First-principles data

compound  case  functional  remark  Ti 2p3/2 chemical shift referenced to the substrate's own Ti 2p3/2 line [eV]
clean (100)-oriented TiN surface  surface Ti atom (bonded to 5 N, and to F of the adsorbate; 0.1 Å below the adsorbate-free surface's top heavy atom; one of 4 alike) beside intact adsorbed HfF4, adsorbed at an areal density of 0.86/nm²  RPBE ΔSCF on r2SCAN+rVV10 geometries  its lab check passed, but had no case like this  0.05
pristine (001) facet of C54-type TiSi$_{2}$  surface Ti atom (bonded to 8 Si, and to N of the adsorbate; level with the adsorbate-free surface's top heavy atom) beside intact adsorbed NF3, adsorbed at an areal density of 0.64/nm²  PBEsol ΔSCF on r2SCAN+rVV10 geometries  its lab check passed, but had no case like this; the thin slab distorts; the surface is metastable, as it has a lower form; at best metastable, as a reacted form is lower  0.39